DFT results

We ran MEAM (force field) on PdCu₂ in No. 12 (+2.4% strain along the [100] axis, no transverse cell relaxation) and found that its frequency of the lowest Γ-point optical mode (negative values denote imaginary frequencies) is 103.9 cm^-1.

We ran r²SCAN on HgCd₄SSe₄ in No. 44 and found that its frequency of the lowest Γ-point optical mode (negative values denote imaginary frequencies) is 23.43 cm^-1, its average κ_L at 300 K is 1.668 W m-1 K-1 and its κ_l,avg (300 K, no isotope scattering) is 1.683 W m-1 K-1.

We ran PBEsol on NaLi4NBr2 in R-3m and found that its frequency of the lowest Γ-point optical mode (negative values denote imaginary frequencies) is 68.95 cm^-1, its average ε_∞ is 3.968, its n_∞ (orientational average) is 1.992 and its optical birefringence (extraordinary minus ordinary) is 0.010.

When LaCo₂Sn₂B in No. 123 is calculated with r²SCAN, the frequency of the lowest Γ-point optical mode (negative values denote imaginary frequencies) is 85.96 cm^-1.

We ran r²SCAN on ZnAl2SeTe3 in P1 (-2.25% uniaxial strain along [001], other dimensions held) and found that its frequency of the lowest Γ-point optical mode (negative values denote imaginary frequencies) is 65.95 cm^-1, its average ε_∞ is 6.988 and its n_∞ (orientational average) is 2.643.

We ran r²SCAN on KRbIn₂As₂O in No. 8 (shear strain of +1.5% between the [010] and [100] directions) and found that its frequency of the lowest Γ-point optical mode (negative values denote imaginary frequencies) is 66.24 cm^-1.

When MgGaAl in Imma is calculated with PET-OMAD-S (machine-learned potential), the frequency of the lowest Γ-point optical mode (negative values denote imaginary frequencies) is 58.98 cm^-1.

We ran PBEsol on blue gold (AuIn₂) (-0.5% (110) biaxial strain) and found that its frequency of the lowest Γ-point optical mode (negative values denote imaginary frequencies) is 116.0 cm^-1.

When MoSnS₂Te₂ in No. 5 is calculated with PBEsol (remark: doubtful: it relaxed to a cell whose proportions differ from the given one's by over 8%), the frequency of the lowest Γ-point optical mode (negative values denote imaginary frequencies) is 19.64 cm^-1, the average ε_∞ is 11.76 and the n_∞ (orientational average) is 3.430.

We ran PET-MAD-S 1.6 (machine-learned potential) on Zr₂P₂O in No. 12 (-2% (100) biaxial strain) and found that its frequency of the lowest Γ-point optical mode (negative values denote imaginary frequencies) is 101.2 cm^-1.

When Tl₂SnZn₂Te₄ in No. 12 (with the lattice vectors of Cs₂SnZn₂Te₄) is calculated with r²SCAN, the frequency of the lowest Γ-point optical mode (negative values denote imaginary frequencies) is 14.69 cm^-1.

We ran PBEsol on Hf₂Mn₃Ir in No. 166 (-3% (112̄0) biaxial strain) (remark: not the ground state; doubtful) and found that its frequency of the lowest Γ-point optical mode (negative values denote imaginary frequencies) is 100.1 cm^-1.

We ran PET-OMat-S (machine-learned potential) on TiAgAl in No. 194 and found that its frequency of the lowest Γ-point optical mode (negative values denote imaginary frequencies) is 76.00 cm^-1.

We ran SevenNet-0 (machine-learned potential) on paramontroseite VO₂ (remark: doubtful: it relaxed to a cell whose proportions differ from the given one's by over 8%) and found that its frequency of the lowest Γ-point optical mode (negative values denote imaginary frequencies) is 50.07 cm^-1.

When rhombohedral BaBiO3 in R-3 (+0.75% biaxial strain in the (11-20) plane) is calculated with PBEsol (remark: doubtful: the cells may differ in a second way, such as a distortion that only some of them made, so their differences needn't come from the stated change), the frequency of the lowest Γ-point optical mode (negative values denote imaginary frequencies) is 52.11 cm^-1.

When HfSTe in No. 166 is calculated with r2SCAN+D3(BJ), the frequency of the lowest Γ-point optical mode (negative values denote imaginary frequencies) is 17.66 cm^-1.